DFT results

According to r2SCAN+rVV10, a lone Al atom adsorbed on Ru(0001) with both in-plane lattice constants expanded by 1.5% (remark: not checked against measurements) has a lowest hopping diffusion barrier of 0.225 eV.